Rh substituting for Al at the Σ5 (310)[001] symmetric tilt grain boundary in RhAl with the CsCl structure, a single antisite in a boundary cell of area 0.84 nm²; RPBE (remark: not checked against measurements); segregation energy from a substitutional site in bulk RhAl (negative if bound) (most stable site) -0.90 eV